Simulation summary

K2LiScCl6 in I4/m, Ba substituting for K, 1 in 10
functional: HSE06 hybrid DFT
total spin magnetic moment of the cell: 1 Bohr magnetons

tetragonal FePt₂Zn in P4/mmm, #123
functional: DFT-LDA
magnetization M: 0.83 Bohr magnetons per atom

InGa5As3Sb3 in Pm, neutral Sb vacancy (next to 4 Ga), 24-atom cell, from the pure elements
functional: SevenNet-0 (machine-learned potential)
E_form: 1.86 eV

Cr₄Ru, (100)-oriented slab, ≈10-Å-thick layer, film plane {210} in the underlying cubic frame, outermost Cr exchanged for W
functional: BEEF-vdW
electronic DOS in a window of about ±0.2 eV centered on the Fermi energy: 1.080 states/eV per atom

trigonal Hf₆N₂O in P3̄1m, #162, P substituting for N (PN), 1-in-6 replacement
functional: r²SCAN+D3(BJ)-ATM+SOC
substitution energy E_sub: 2.29 eV

Ca5Ir3O12 in P-62m, Sr substituting for Ca (6-fold site), 1 in 10
functional: r2SCAN meta-GGA
electronic DOS in a window of about ±0.4 eV centered on the Fermi energy: 0.514 states/eV per atom

Ti2TaSb in P42/mmc
functional: rMS-RPBEl
electronic DOS in a window of about ±0.4 eV centered on the Fermi energy: 1.245 states/eV per atom

D019 Ni₃Sn, Be substituting for Sn (BeSn), 1-in-6 replacement
functional: GGA-PBEsol
substitution energy E_sub: 0.75 eV

La3Cu in Pnma, (100) surface, 7.0 Å film
functional: BEEF-vdW
calculated band gap: 0.00 eV

(100)-oriented tetragonal Ti₅AlSn₂ surface in I4/mcm, #140, 10.5 Å slab
functional: GGA-PBEsol
electronic DOS in a window of about ±0.2 eV centered on the Fermi energy: 1.394 states/eV per atom

orthorhombic Cd₅SSe₄ in Immm, #71
functional: DFT-LDA
electronic DOS in a window of about ±0.2 eV centered on the Fermi energy: 0.345 states/eV per atom

rhombohedral GaAl₆P₂As₅ in R3m, #160, Si substituting for Al (SiAl) (site 6 of 6), 1-in-18 replacement
functional: r²SCAN+D3(BJ)-ATM
remark: doubtful
total spin magnetic moment of the cell: 0.375 Bohr magnetons
largest local magnetic moment (spin contribution): 0.066 Bohr magnetons

CsKAl2Te4 in C2
functional: PET-OMAD-S (machine-learned potential)
formation enthalpy: -0.76 eV/atom

(112̄0)-oriented rhombohedral MgHgI₂ surface in R3̄m, #166, 12.3 Å slab
functional: optPBE-vdW
VBM depth below vacuum: 5.16 eV

monoclinic BaRh₂Si₂ in P2₁/c, #14
functional: GGA-PBEsol
formation enthalpy: -0.90 eV/atom

(101̄1)-oriented rhombohedral Pd₄Ag surface in R3̄m, #166, 9.5 Å slab
functional: HSE06 hybrid DFT
remark: doubtful: it includes the strain energy of another functional's geometry
surface energy: 1.35 J/m2

TaTiCo6 in Pmm2
functional: r²SCAN+rVV10
remark: doubtful
magnetization M: 0.88 Bohr magnetons per atom

hexagonal CrRu₃ in P6̄m2, #187, Mo substituting for Cr (MoCr), 1-in-9 replacement
functional: MS-PBEl
electronic DOS in a window of about ±0.4 eV centered on the Fermi energy: 1.000 states/eV per atom

orthorhombic Gd₂NCl₃ in Pbcn, #60, neutral Cl-site vacancy (VCl) (4-fold site), 24-atom supercell, elemental reference states
functional: HSE06 hybrid DFT
remark: doubtful: it includes the strain energy of another functional's geometry
E_form: 4.61 eV

orthorhombic ScNi₂Pt₂Au in Imm2, #44
functional: HSE06 hybrid DFT
remark: doubtful: the cell and its end members may not have kept one structure
mixing energy relative to ScNi₄Au and ScPt₄Au in the F4̄3m structure: -77.37 meV atom⁻¹

monoclinic TaNb₂WS₂O₆ in Cm, #8
functional: r²SCAN+D3(BJ)
ρ_calc: 6.842 g/cm³
average nearest-neighbor distance: 2.104 Å
lattice constant a: 22.45 Å
lattice constant b: 3.011 Å
c: 5.228 Å
lattice angle β of the conventional cell: 102.5 degrees

(100)-oriented monoclinic W₂NiP₃ surface in C2/m, #12, 18.2 Å slab
functional: r2SCAN meta-GGA
electronic DOS in a window of about ±0.2 eV centered on the Fermi energy: 0.472 states/eV per atom

(100)-oriented tetragonal Co₄Ni₅ surface in I4/mmm, #139, 11.0 Å slab
functional: GGA-PBEsol
work function Φ: 4.67 eV

Sr2Cu2CoO2Se2 in I4/mmm, (100) surface, 3.9 Å film
functional: GGA-PBEsol
electronic DOS in a window of about ±0.2 eV centered on the Fermi energy: 0.551 states/eV per atom
spin polarisation near the Fermi level: -87.10 %
largest local magnetic moment (spin contribution): 2.098 Bohr magnetons